First-principles data

Calculations on trigonal AgPd2S3 (P-3m1) (at 300 K) with r2SCAN yield a phonon frequency below which 50% of the heat is carried of 42 cm-1 and a phonon frequency below which 90% of the heat is carried of 235 cm-1.
Calculations on triclinic Ca4TaN4 (P-1) (at 600 K) with r2SCAN yield a phonon frequency below which 50% of the heat is carried of 57 cm-1 and a phonon frequency below which 90% of the heat is carried of 180 cm-1.